Computed values

Task: estimate the DFT (PBEsol) result for Zn2Pt4Sc3 (space group C2/m, no. 12).
Answer: bulk elastic modulus 135 GPa

Q: What does DFT-LDA give for Ga2SSe2 (space group P-3m1, no. 164)?
A: The bulk elastic modulus is 42 GPa.

Q: What does DFT (PBEsol) give for Cu2CoMgB (space group P4/mmm, no. 123)?
A: The bulk elastic modulus is 146 GPa.

Task: estimate the r2SCAN meta-GGA result for AlCo4Pt4 (space group I4/mmm, no. 139).
Answer: bulk elastic modulus 208 GPa

Task: estimate the GFN1-xTB (tight binding) result for Pb4SSe2Te (space group Imma, no. 74) (Imma ordered phase, 62% dissimilar pairs).
Answer: bulk elastic modulus 100 GPa

Task: estimate the MACE-MPA-0 (machine-learned potential) result for MgSmPO (space group R-3m, no. 166).
Answer: bulk elastic modulus 96 GPa

Task: estimate the HSE06 hybrid DFT result for SnAlCuSc (space group Pmmm, no. 47).
Answer: bulk elastic modulus 87 GPa

Task: estimate the SevenNet-0 (machine-learned potential) result for Co3Ti2Ge (space group P63/mmc, no. 194).
Answer: bulk elastic modulus 193 GPa

Q: What does MACE-MPA-0 (machine-learned potential) give for Hg2Mg2SeTe3 (space group P3m1, no. 156)?
A: The bulk elastic modulus is 34 GPa.

Q: What does DFT (PBEsol) give for Cu5Ta (space group Cmmm, no. 65)?
A: The bulk elastic modulus is 177 GPa.

Task: estimate the SevenNet-0 (machine-learned potential) result for AgCrSc2 (space group P4/mmm, no. 123).
Answer: bulk elastic modulus 79 GPa

Q: What does MACE-MPA-0 (machine-learned potential) give for AlAg3Co4 (space group Cm, no. 8)?
A: The bulk elastic modulus is 114 GPa.

Task: estimate the SG4 result for InScPo2 (space group P-3m1, no. 164).
Answer: bulk elastic modulus 36 GPa

Q: What does PET-OMat-S (machine-learned potential) give for Nb2SN (space group P63/mmc, no. 194)?
A: The bulk elastic modulus is 156 GPa.

Task: estimate the SevenNet-0 (machine-learned potential) result for Co5Ni3Pd2 (space group Amm2).
Answer: bulk elastic modulus 199 GPa

Q: What does PET-MAD-S 1.6 (machine-learned potential) give for Cd3Hg3SSe5 (space group P3m1, no. 156)?
A: The bulk elastic modulus is 49 GPa.